Computed values

monoclinic Sb3O2S2 in C2/m was studied in r²SCAN+rVV10, where its average interband ε₂ between 800 and 2500 nm equals 4.3.

Within DFT-r2SCAN, tetragonal ZrRh2Zn in P4/mmm is found to have an average interband ε₂ between 800 and 2500 nm of 31.

Within DFT-r2SCAN, cubic Sr3Ir4Al4 in I-43m is found to have an average interband ε₂ between 800 and 2500 nm of 37.

monoclinic Y6SbP2Te3 in C2/m was studied in r²SCAN+rVV10, where its average interband ε₂ between 800 and 2500 nm equals 14.

Within r²SCAN+rVV10, monoclinic Sc6Bi2Sb3Te in C2/m is found to have an average interband ε₂ between 800 and 2500 nm of 10.

Within DFT-r2SCAN, Ni2AgIn2 in P4/mbm is found to have an average interband ε₂ between 800 and 2500 nm of 18.

monoclinic Pd8Zn2Al in C2/m was studied in DFT-r2SCAN, where its average interband ε₂ between 800 and 2500 nm equals 41.

Within DFT-r2SCAN, orthorhombic W2RuB2 in Immm is found to have an average interband ε₂ between 800 and 2500 nm of 47.

tetragonal CuAmOTe in P4/nmm was studied in DFT-r2SCAN, where its average interband ε₂ between 800 and 2500 nm equals 7.6.

Within DFT-r2SCAN, Ni5SiP in P4/mmm is found to have an average interband ε₂ between 800 and 2500 nm of 42.

Ag4Au3 in Immm was studied in DFT-r2SCAN, where its average interband ε₂ between 800 and 2500 nm equals 18.

tetragonal Pd5Au2Te in I4/mmm was studied in DFT-r2SCAN, where its average interband ε₂ between 800 and 2500 nm equals 33.

Within DFT-r2SCAN, Sc2RuSi2 in C2/m is found to have an average interband ε₂ between 800 and 2500 nm of 31.

Within DFT-r2SCAN, ScPdCuZn in F-43m is found to have an average interband ε₂ between 800 and 2500 nm of 35.

Ag4Te3 in Fd-3m was studied in r²SCAN+rVV10, where its average interband ε₂ between 800 and 2500 nm equals 28.

Within DFT-r2SCAN, tetragonal Zr2TiAgN in P4/mmm is found to have an average interband ε₂ between 800 and 2500 nm of 27.

hexagonal Ba5Ga5Ge in P-6m2 was studied in DFT-r2SCAN, where its average interband ε₂ between 800 and 2500 nm equals 20.

Within DFT-r2SCAN, La2Rh2Al in Cmce is found to have an average interband ε₂ between 800 and 2500 nm of 33.

Within DFT-r2SCAN, tetragonal La2Rh4ZnAs3 in P-4m2 is found to have an average interband ε₂ between 800 and 2500 nm of 29.

Within r²SCAN+rVV10, BiInS2 in C2/c is found to have an average interband ε₂ between 800 and 2500 nm of 1.4.

tetragonal ScTi3Rh4 in P4/mmm was studied in DFT-r2SCAN, where its average interband ε₂ between 800 and 2500 nm equals 29.

YHfTiIr2 in I-4m2 was studied in DFT-r2SCAN, where its average interband ε₂ between 800 and 2500 nm equals 28.

Within DFT-r2SCAN, orthorhombic W2BeB in Amm2 is found to have an average interband ε₂ between 800 and 2500 nm of 31.

Within DFT-r2SCAN, tetragonal CoAuSn4 in P4/mmm is found to have an average interband ε₂ between 800 and 2500 nm of 37.